Computed values

Task: estimate the r2SCAN+U result for BiNiO3 [P-1].
Answer: calculated density 8.87 g/cm^3 and energy above the convex hull of competing phases 26 meV atom⁻¹